α-quartz-type AlPO4, beryllium replacing aluminum (BeAl)
functional: r²SCAN with HSE06 band edges
remark: further charges may be stable
PL FWHM (300 K, electron capture, initial charge 0): 0.95 eV